## tetragonal TaVS5 (space group No. 107), constrained to the TaNbS5 lattice
GGA-PBEsol results
magnetic moment: 0.07 μB per atom

## orthorhombic DyNiSn4 (space group No. 65)
GGA-PBE results
lattice constant a: 4.409 Å
lattice constant b: 28.64 Å
lattice constant c: 4.484 Å

## hexagonal Ti3Co3Ge2Si (space group No. 174)
GGA-PBE results
volume: 13.5 Å³ per atom

## hexagonal LiFeO2 (space group No. 186), biaxial ε∥ = +0.75%, (0001) plane
GGA-PBE results
remark: not the ground state
volume: 9.5 Å³ per atom

## SiGe (space group P21)
GGA-PBE results
formation energy: 0.02 eV per atom

## hexagonal LaAl2B (space group No. 180), uniaxial strain ε = -1% along [11-20]
GGA-PBE results
density of states within about 0.4 eV of the Fermi level: 0.482 states/eV per atom
energy relative to the unstrained cell: 0.630 meV/atom
uniaxial stress, positive in tension: -1.015 GPa

## tetragonal Sr2H2ClBr (space group No. 99), strained +4.5% in shear between [110] and [001]
GW (G0W0 from PBE) results
theoretical band gap: 5.90 eV

## 8H-SiC
GGA-PBE results
hole mass (harmonic mean over directions): 0.621 m_e
expt.: SiC (α, P63mc): hole mass 1 m_e (weighted average)

## monoclinic Ge3SiO8 (space group No. 5), biaxial ε∥ = +1%, (001) plane
GGA-PBEsol results
theoretical band gap: 3.77 eV

## orthorhombic SnSiO4 (space group No. 65), constrained to the GeSiO4 lattice
DFT-LDA results
static dielectric constant: 10.0

## MnP-type NiSi (space group Pnma), +1.6% biaxial strain in the (001) plane
PET-OMat-S (machine-learned potential) results
energy relative to the unstrained cell: 4.411 meV/atom
mean in-plane stress, positive in tension: 3.576 GPa

## orthorhombic Ti2NbMo3 (space group No. 65), +2.4% biaxial strain parallel to (001), zero out-of-plane strain
GGA-PBEsol results
theoretical band gap: 0.00 eV

## monoclinic SnGeC2 (space group No. 8), biaxial ε∥ = +0.5%, (001) plane
PET-MAD-S 1.6 (machine-learned potential) results
energy relative to the unstrained cell: 0.891 meV/atom
mean in-plane stress, positive in tension: 1.999 GPa

## ScInO3 (space group Pm-3m)
SevenNet-0 (machine-learned potential) results
volume: 13.6 Å³ per atom

## monoclinic V2TaTiC4 (space group No. 13), +1.5% biaxial strain parallel to (100), zero out-of-plane strain
r²SCAN results
density of states within about 0.4 eV of the Fermi level: 0.429 states/eV per atom
energy relative to the unstrained cell: 9.933 meV/atom
mean in-plane stress, positive in tension: 10.48 GPa

## CdZnO2 (space group P-4m2)
optB88-vdW results
remark: without LO-TO splitting
highest zone-center phonon: 484 cm⁻¹